Computed values

formula; symmetry; case; theory; remark; result
Cd3Zn2SSe4(11-20) surface; R3m; 6.2 Å thin film; GGA-PBEsol; -; E_surf 0.38 J/m2
TaCuGa2; P4/mmm; -; optPBE-vdW; -; electronic density of states near the Fermi level (within about 0.4 eV) 0.238 states/eV per atom
In2TeS; -; P substituting for S in a sheet, 1 in 9; r²SCAN; doubtful; ionisation energy 5.92 eV
Sr2Bi2O4BrCl; Pm; -; HSE; -; cell volume per atom 22.8 Å³ per atom